First-principles data

α-cristobalite SiO2(101) with 4.9 single silanols per nm², reaction O-SiH2(NEt2)* + O3 → O-SiH(NEt2)(OOOH)* (oxidant's insertion; following O-H* + SiH2(NEt2)2 → O-SiH2(NEt2)* + HNEt2; the grafted Si is bonded to one O of the surface), 1.63 nm² cell | r2SCAN+rVV10 | length of the newly formed Si-O bond in the product: 1.69 Å | length of the newly formed H-O bond in the product: 1.00 Å